TiRu2Al intermetallic (P4/mmm) by r²SCAN -> calculated band-gap energy 0.00 eV